| Compound | Space group | Theory | Remark | E_mix (ref. In2B2PSb3 and In2B2PAs3, both P-4m2) [meV/atom] |
|---|---|---|---|---|
| In4B4P2Sb3As3 | Fmm2, #42 | MS2 | doubtful: it includes the strain energy of another functional's geometry | -1.321 |
| In4B4P2SbAs5 | I-42m, #121 | MS-PBEl | doubtful: it includes the strain energy of another functional's geometry | -4.638 |